Calculated properties

Crystal & System & Method & Remark & Log10 of the reaction probability per collision from the gas (300 °C, if the layer doesn't block it) \\
\hline
reaction Ir(MeCp)(chd)* → Ir(MeCp)* + chd* on Ir(111) precovered with 5.6 NH per nm² & 1.61 nm² cell, chd: 1,3-cyclohexadiene & harmonic transition-state theory on RPBE//rev-vdW-DF2 & the layer has a lower arrangement that the search missed; the search may have missed a lower arrangement of the layer; a lower path, on which other bonds change too, may exist; DFT didn't follow the whole path; may be too fast, as any rise to the separated fragments isn't counted & -28.0 \\